{"formula": "amorphous SiO2 with 4.1 OH per nm²", "case": "band of the Hf-N stretch of N bonded to two C and Hf (mixed with the skeletal bend at N bonded to two C and Hf; N-C stretch of CH2 bonded to C and N; the lower in wavenumber of 2 such; 2 modes per cell) at the reacting site before the step O-H* + O-Hf(NEtMe)3* → (O)2Hf(NEtMe)2* + HNEtMe (earlier: Hf(NEtMe)4 binds at O-H and loses NEtMe as HNEtMe), 1.5 nm² cell", "xc": "DFT (PBEsol)", "remark": "such values missed their lab check in r2SCAN+rVV10; one small patch, and a learned potential made the glass", "intensity-weighted mean harmonic frequency [cm^-1]": 500}